Task: estimate the MACE-MPA-0 (machine-learned potential) result for InCu2Ba (#194).
Answer: GH 18.21 GPa, VRH Young's modulus 47.08 GPa, elastic stiffness constant C11 84.87 GPa, elastic stiffness constant C12 47.87 GPa, elastic stiffness constant C13 14.01 GPa and elastic stiffness constant C33 47.80 GPa

Task: estimate the DFT (r2SCAN) result for substitutional Al on the Ge site (next to 4 Cu and 4 V) in Cu2VZrGe4 (#99) (1 in 16).
Answer: cell length a 3.701 Å, length of lattice vector c 8.871 Å, average nearest-neighbor distance at the 8-coordinate dopant site 2.610 Å and relative variation of the volume per atom -0.137 %

Task: estimate the r2SCAN+SOC result for a neutral Ir antisite on the Al site in Al3NiCoIrZr3 (#143) (27-atom cell, from the pure elements) (remark: doubtful: it includes the strain energy of another functional's geometry).
Answer: formation energy E_f 0.58 eV

Q: What does PET-MAD-S 1.6 (machine-learned potential) give for BiAg8Ca2Sb (#115)?
A: The E_mix (ref. CaAg4Bi and CaAg4Sb, both F-43m) is -0.505 meV atom⁻¹.

Task: estimate the DFT (r2SCAN) result for Bi4La4Cs4SeS (#65).
Answer: mean bond length at the Se site for 4-fold coordination 2.883 Å

Q: What does DFT (PBEsol) give for a (100)-oriented surface of IrB (iridium monoboride) (#129) (8.5 Å film) (remark: doubtful)?
A: The DOS near EF (about ±0.2 eV) is 0.495 states/eV per atom.

Q: What does DFT (r2SCAN) give for a neutral In antisite on the Ga site (site 2 of 3) in Ga5InP6 (#25) (24-atom cell)?
A: The calculated largest energy gap near the Fermi level is 1.682 eV and the calculated electronic gap between occupied and empty levels is 1.682 eV.

Q: What does DFT (r2SCAN) give for CuMgBaAs2(100) (#119) (4.2 Å film)?
A: The calculated E_gap is 0.00 eV.

Q: What does hybrid DFT (HSE06) give for substitutional Tl on the Hg site (site 2 of 2) in SnHg2SiAs4 (#82) (1 in 8) (remark: doubtful: it includes the strain energy of another functional's geometry)?
A: The substitution energy is 0.64 eV.

Q: What does DFT (PBEsol) give for substitutional Cu on the Rh site (8-fold site) in GaRh4Sc3 (#166) (1 in 16)?
A: The substitution energy is 1.71 eV.

Q: What does DFT (PBEsol) give for GaAlTe5 (#82)?
A: The electron effective mass is 0.20 m_0.

Q: What does DFT (r2SCAN) give for CoRh2Hf (#123)?
A: The DOS near EF (about ±0.4 eV) is 0.621 states/eV per atom, the DOS spin polarization near EF is -41.49 % and the maximum site-projected spin moment is 2.096 Bohr magnetons.

Q: What does DFT-LDA give for an isolated sheet of PtS2 (platinum disulphide) (#166) (3 layers)?
A: The ionization energy is 5.94 eV.

Q: What does DFT (r2SCAN) give for a neutral vacancy on the In sublattice (site 2 of 7) in In7NAs6 (#160) (42-atom cell)?
A: The average outward movement of the atoms coordinating the defect site is 0.541 Å and the maximum atomic displacement in the host lattice is 0.865 Å.

Q: What does DFT (PBEsol) give for substitutional Ca on the In site (6-fold site) in In3Ni2 (#164) (1 in 18)?
A: The DOS near EF (about ±0.4 eV) is 0.354 states/eV per atom.

Q: What does DFT (r2SCAN) give for O substituting for N (next to 3 Nb and 3 Ti) in Ti2Nb2CN3 (C2/m) (8.33% O)?
A: The DOS near EF (about ±0.4 eV) is 0.327 states/eV per atom.

Q: What does DFT (PBEsol) give for Sc4O(110) (#64) (11.2 Å film)?
A: The surface energy σ is 1.62 J/m².

Q: What does rVV10 give for ordered In0.5Ga0.5Se (#51) (remark: doubtful: the gap is so narrow that the bands may be crossed or inverted)?
A: The calculated Eg^dir is 0.054 eV.

Task: estimate the hybrid DFT (HSE06) result for a neutral Bi interstitial in NaGeBiTe3 (P3m1) (24-atom cell) (remark: doubtful).
Answer: total spin moment ms of the cell 0.500 Bohr magnetons and maximum site-projected spin moment 0.071 Bohr magnetons

Task: estimate the DFT-LDA result for a neutral vacancy on the In sublattice (site 1 of 3) in InTe (indium(II) telluride) (#12) (36-atom cell, In-rich) (remark: doubtful: it includes the strain energy of another functional's geometry).
Answer: formation energy E_f 2.53 eV

Q: What does DFT-LDA give for MgCd2S2Se (Imm2)?
A: The calculated Eg^dir is 1.189 eV.

Task: estimate the r2SCAN+D3(BJ) result for substitutional P on the Te site (site 2 of 5) in Pt4TiSe5Te5 (#156) (20% P).
Answer: DOS near EF (about ±0.4 eV) 0.332 states/eV per atom, total spin moment ms of the cell 0.099 Bohr magnetons and maximum site-projected spin moment 0.127 Bohr magnetons

Q: What does hybrid DFT (HSE06) give for Cu2Pd4AlMg9 (#8) (middle pair)?
A: The DOS near EF (about ±0.4 eV) is 0.286 states/eV per atom.

Q: What does vdW-DF-cx give for ordered Cs1.5Li1.5As (#166)?
A: The calculated largest energy gap near the Fermi level is 1.002 eV and the calculated electronic gap between occupied and empty levels is 1.002 eV.

Task: estimate the MS2 result for ZrRu17 (P-6m2) (far pair).
Answer: DOS near EF (about ±0.4 eV) 0.868 states/eV per atom

Task: estimate the DFT (r2SCAN) result for Al2Pd4YCa (#187).
Answer: DOS near EF (about ±0.2 eV) 0.493 states/eV per atom

Q: What does DFT (r2SCAN) give for a (001)-oriented surface of TaO2 (tantalum(IV) oxide) (#14) (10.1 Å film)?
A: The ionization energy is 4.44 eV.

Task: estimate the hybrid DFT (HSE06) result for IrBaP(001) (#64) (3.8 Å film).
Answer: calculated Eg^dir 1.145 eV

Task: estimate the DFT (r2SCAN) result for Ge substituting for In (site 6 of 7) in Ti5In11 (P4mm) (1 in 22).
Answer: cell length a 4.240 Å, length of lattice vector c 18.03 Å, average nearest-neighbor distance at the 12-coordinate dopant site 2.995 Å and relative variation of the volume per atom -0.958 %

Task: estimate the DFT (r2SCAN) result for substitutional Mn on the Na site (site 2 of 2) in InYNa2I6 (#146) (1 in 6).
Answer: total spin moment ms of the cell 4 Bohr magnetons and maximum site-projected spin moment 4.168 Bohr magnetons

Q: What does rSCAN give for RbClF(100) (#139) (7.9 Å film)?
A: The ionization energy is 5.42 eV.

Task: estimate the hybrid DFT (HSE06) result for Cu2GeS2Te (#44).
Answer: calculated E_gap 1.03 eV